Computed values

Q: What does r2SCAN give for a Zn atom (bonded to 4 O; 2.98 Å from the defect) at interstitial H (charge -1; as H on metal; nearest metals Ga at 1.6 Å, Zn at 2.1 Å, Ga at 2.9 Å, Zn at 3.0 Å and Zn at 3.3 Å) in a-GaZnO (Ga:Zn = 1:1) (remark: not checked against measurements; a learned potential made the glass; usually not the lowest form at this charge; without the cell's charged background, about 0.2 eV higher per unit of positive charge; with the core hole its sign may differ)?
A: The initial-state Zn 1s binding-energy shift (relative to its element's mean in the defect-free film) is -0.04 eV and the initial-state Zn 1s binding-energy shift (relative to the same atom without the defect) is -0.01 eV.

Q: What does r2SCAN give for a Zn atom (bonded to 4 O; to 5 O without the defect; 3.73 Å from the defect) at interstitial H (charge -1; as H on metal; nearest metals Zn at 1.6 Å, Zn at 1.6 Å, Zn at 2.6 Å, Zn at 2.7 Å and Zn at 2.9 Å) in a-InZnO (In:Zn = 1:5) (remark: not checked against measurements; a learned potential made the glass; the structure isn't a minimum in HSE06; usually not the lowest form at this charge; includes a lasting rearrangement of the glass; without the cell's charged background, about 0.2 eV higher per unit of positive charge; with the core hole its sign may differ)?
A: The initial-state Zn 1s binding-energy shift (relative to its element's mean in the defect-free film) is -0.29 eV and the initial-state Zn 1s binding-energy shift (relative to the same atom without the defect) is -0.23 eV.

Task: estimate the r2SCAN result for a Zn atom (bonded to 4 O; 3.57 Å from the defect) at interstitial H (charge -1; as a hydroxyl; nearest metals Zn at 2.4 Å, Zn at 2.5 Å, Zn at 2.5 Å, Zn at 2.6 Å and In at 3.0 Å) in amorphous In-Zn oxide (In:Zn = 2:1) (remark: not checked against measurements; a learned potential made the glass; it may ionize in a larger cell; metals trap two of the electrons, and in HSE06 such forms are almost never as stable as charge +1; without the cell's charged background, about 0.2 eV higher per unit of positive charge; with the core hole its sign may differ).
Answer: initial-state Zn 1s binding-energy shift (relative to its element's mean in the defect-free film) -0.07 eV and initial-state Zn 1s binding-energy shift (relative to the same atom without the defect) -0.07 eV

Q: What does r2SCAN give for a Zn atom (bonded to 4 O; 3.19 Å from the defect) at an O vacancy (charge +2; the missing O was bonded to 3 In and 1 Zn; nearest metals In at 2.2 Å, Zn at 2.2 Å, In at 2.5 Å, In at 2.5 Å and Zn at 3.2 Å) in amorphous In-Zn oxide (In:Zn = 1:2) (remark: not checked against measurements; a learned potential made the glass; includes a lasting rearrangement of the glass; without the cell's charged background, about 0.2 eV higher per unit of positive charge; with the core hole its sign may differ)?
A: The initial-state Zn 1s binding-energy shift (relative to its element's mean in the defect-free film) is -0.03 eV and the initial-state Zn 1s binding-energy shift (relative to the same atom without the defect) is 0.29 eV.

Task: estimate the r2SCAN result for a Zn atom (bonded to 4 O; 2.81 Å from the defect) at an O vacancy (charge +2; the missing O was bonded to 1 In and 3 Zn; nearest metals Zn at 2.1 Å, Zn at 2.1 Å, In at 2.5 Å, Zn at 2.8 Å and In at 3.3 Å) in a-InZnO (In:Zn = 1:3) (remark: not checked against measurements; a learned potential made the glass; without the cell's charged background, about 0.2 eV higher per unit of positive charge; with the core hole its sign may differ).
Answer: initial-state Zn 1s binding-energy shift (relative to its element's mean in the defect-free film) 0.46 eV and initial-state Zn 1s binding-energy shift (relative to the same atom without the defect) 0.35 eV

Task: estimate the r2SCAN result for a Zn atom (bonded to 4 O; 3.58 Å from the defect) at interstitial H (charge +1; as a hydroxyl; nearest metals Zn at 2.4 Å, Zn at 2.6 Å, Zn at 2.8 Å, Ga at 2.9 Å and In at 3.0 Å) in amorphous oxide with a metal composition of In:Ga:Zn = 1:1:2 (remark: not checked against measurements; a learned potential made the glass; includes a lasting rearrangement of the glass; without the cell's charged background, about 0.2 eV higher per unit of positive charge; with the core hole its sign may differ).
Answer: initial-state Zn 1s binding-energy shift (relative to its element's mean in the defect-free film) 0.08 eV and initial-state Zn 1s binding-energy shift (relative to the same atom without the defect) -0.43 eV

Task: estimate the r2SCAN result for a Zn atom (bonded to 4 O; 2.48 Å from the defect) at interstitial H (charge +1; as a hydroxyl; nearest metals Zn at 2.5 Å, Zn at 2.5 Å, Zn at 2.6 Å, Zn at 2.8 Å and Zn at 2.9 Å) in amorphous Ga-Zn oxide (Ga:Zn = 1:5) (remark: not checked against measurements; a learned potential made the glass; includes a lasting rearrangement of the glass; without the cell's charged background, about 0.2 eV higher per unit of positive charge; with the core hole its sign may differ).
Answer: initial-state Zn 1s binding-energy shift (relative to its element's mean in the defect-free film) -0.03 eV and initial-state Zn 1s binding-energy shift (relative to the same atom without the defect) 0.28 eV

Task: estimate the r2SCAN result for a Zn atom (bonded to 4 O; 3.51 Å from the defect) at an O vacancy with one H 2.2 Å away (charge -1; as H on metal; the missing O was bonded to 2 Ga and 1 Zn; the metals nearest to the vacant site are Ga at 1.6 Å, Ga at 1.6 Å, Zn at 2.1 Å, Ga at 3.2 Å and Zn at 3.4 Å) in a-InGaZnO4 cooled at a rate of 3 × 10¹² K/s (remark: not checked against measurements; a learned potential made the glass; metals trap two of the electrons, and in HSE06 such forms are almost never as stable as charge +1; without the cell's charged background, about 0.2 eV higher per unit of positive charge; with the core hole its sign may differ).
Answer: initial-state Zn 1s binding-energy shift (relative to its element's mean in the defect-free film) -0.09 eV and initial-state Zn 1s binding-energy shift (relative to the same atom without the defect) -0.08 eV

Q: What does r2SCAN give for a Zn atom (bonded to 3 O and 1 H; to 4 O without the defect; 1.93 Å from the defect) at an O vacancy holding two H (charge 0; as two H on metals; the missing O was bonded to 2 Ga and 1 Zn; nearest metals Ga at 1.8 Å, Ga at 1.9 Å, Zn at 2.5 Å, Ga at 2.6 Å and Zn at 3.2 Å) in amorphous In-Ga-Zn oxide (In:Ga:Zn = 1:3:6) (remark: not checked against measurements; a learned potential made the glass; with the core hole its sign may differ)?
A: The initial-state Zn 1s binding-energy shift (relative to its element's mean in the defect-free film) is 0.59 eV and the initial-state Zn 1s binding-energy shift (relative to the same atom without the defect) is 0.73 eV.

Q: What does r2SCAN give for a Zn atom (neighbours O at 1.92, 1.95, 2.05 and 2.12 Å; nearest metal Zn at 2.80 Å; 2.23 Å from the defect) at interstitial H (charge +1; as a hydroxyl; nearest metals Zn at 2.2 Å, In at 2.5 Å, Zn at 2.5 Å, In at 2.5 Å and In at 2.6 Å) in amorphous oxide with a metal composition of In:Ga:Zn = 5:1:6 (remark: not checked against measurements; a learned potential made the glass; without the cell's charged background, about 0.2 eV higher per unit of positive charge; with the core hole its sign may differ)?
A: The initial-state Zn 1s binding-energy shift (relative to its element's mean in the defect-free film) is 0.32 eV and the initial-state Zn 1s binding-energy shift (relative to the same atom without the defect) is 0.43 eV.

Task: estimate the r2SCAN result for a Zn atom (bonded to 4 O; 3.82 Å from the defect) at interstitial H (charge -1; as a hydroxyl; nearest metals Ga at 2.4 Å, Zn at 2.5 Å, Zn at 2.5 Å, Zn at 2.7 Å and Zn at 2.7 Å) in a-GaZnO (Ga:Zn = 1:2) (remark: not checked against measurements; a learned potential made the glass; metals trap two of the electrons, and in HSE06 such forms are almost never as stable as charge +1; includes a lasting rearrangement of the glass; without the cell's charged background, about 0.2 eV higher per unit of positive charge; with the core hole its sign may differ).
Answer: initial-state Zn 1s binding-energy shift (relative to its element's mean in the defect-free film) 0.24 eV and initial-state Zn 1s binding-energy shift (relative to the same atom without the defect) 0.34 eV

Q: What does r2SCAN give for a Zn atom (bonded to 5 O; 3.39 Å from the defect) at an O vacancy holding one H (charge -1; as H on metal; the missing O was bonded to 1 In, 1 Ga and 1 Zn; nearest metals Ga at 1.5 Å, Zn at 1.9 Å, In at 2.0 Å, Zn at 3.4 Å and Zn at 3.7 Å) in amorphous oxide with a metal composition of In:Ga:Zn = 2:1:2 (remark: not checked against measurements; a learned potential made the glass; it may ionize in a larger cell; metals trap two of the electrons, and in HSE06 such forms are almost never as stable as charge +1; without the cell's charged background, about 0.2 eV higher per unit of positive charge; with the core hole its sign may differ)?
A: The initial-state Zn 1s binding-energy shift (relative to its element's mean in the defect-free film) is 0.03 eV and the initial-state Zn 1s binding-energy shift (relative to the same atom without the defect) is 0.06 eV.

Task: estimate the r2SCAN result for a Zn atom (bonded to 4 O; 3.75 Å from the defect) at an O vacancy holding two H (charge +2; as one H on metal and a hydroxyl; the missing O was bonded to 2 In and 2 Zn; nearest metals In at 2.1 Å, In at 2.2 Å, Zn at 2.6 Å, Zn at 3.1 Å and Zn at 3.2 Å) in amorphous oxide with a metal composition of In:Ga:Zn = 2:1:3 (remark: not checked against measurements; a learned potential made the glass; without the cell's charged background, about 0.2 eV higher per unit of positive charge; with the core hole its sign may differ).
Answer: initial-state Zn 1s binding-energy shift (relative to its element's mean in the defect-free film) 0.11 eV and initial-state Zn 1s binding-energy shift (relative to the same atom without the defect) 0.12 eV

Task: estimate the r2SCAN result for a Zn atom (neighbours O at 1.93, 1.97 and 2.20 Å; H at 1.59 Å; nearest metal Zn at 2.78 Å; 1.59 Å from the defect) at an O vacancy with one H 2.2 Å away (charge -1; as H on metal; the missing O was bonded to 2 In and 1 Zn; the metals nearest to the vacant site are In at 1.6 Å, In at 1.8 Å, Zn at 2.3 Å, In at 3.2 Å and In at 3.3 Å) in a-InZnO (In:Zn = 1:1) (remark: not checked against measurements; a learned potential made the glass; the structure isn't a minimum in HSE06; it may ionize in a larger cell; metals trap two of the electrons, and in HSE06 such forms are almost never as stable as charge +1; without the cell's charged background, about 0.2 eV higher per unit of positive charge; with the core hole its sign may differ).
Answer: initial-state Zn 1s binding-energy shift (relative to its element's mean in the defect-free film) 0.86 eV and initial-state Zn 1s binding-energy shift (relative to the same atom without the defect) 0.76 eV

Q: What does r2SCAN give for a Zn atom (neighbours O at 1.93, 1.97, 2.04 and 2.16 Å; nearest metal Zn at 2.68 Å; 3.68 Å from the defect) at interstitial H (charge +1; as a hydroxyl; nearest metals Ga at 2.4 Å, In at 2.6 Å, Ga at 2.7 Å, Zn at 2.9 Å and Ga at 3.2 Å) in amorphous oxide with a metal composition of In:Ga:Zn = 1:3:2 (remark: not checked against measurements; a learned potential made the glass; without the cell's charged background, about 0.2 eV higher per unit of positive charge; with the core hole its sign may differ)?
A: The initial-state Zn 1s binding-energy shift (relative to its element's mean in the defect-free film) is 0.17 eV and the initial-state Zn 1s binding-energy shift (relative to the same atom without the defect) is 0.38 eV.